## α-quartz SiO2 (P3221), Ge on Si's site next to a vacancy of O, charge +1, spin 1/2, about C1 symmetry, nucleus: O with 1 Si at 1.61 Å and 1 Ge at 1.75 Å, 1.75 Å from the atom with the most spin, the 3rd highest in isotropic coupling's size of 3 such
r2SCAN on HSE06 geometries results
remark: this charge is never the stable one
quadrupole coupling eQVzz/h of ¹⁷O: -5.83 MHz
net spin on the atom (in its Voronoi cell): 0.125 electrons

## HfO2 (Pca21), nitrogen replacing oxygen, charge +2, spin 1/2, on the O site with 3 Hf at a mean 2.10 Å, about C1 symmetry, nucleus: O with 3 Hf at 2.05 to 2.14 Å, 2.54 Å from the atom with the most spin
r2SCAN on HSE06 geometries results
remark: the electron may be partly the host's own
quadrupole coupling eQVzz/h of ¹⁷O: 1.65 MHz
net spin on the atom (in its Voronoi cell): 0.040 electrons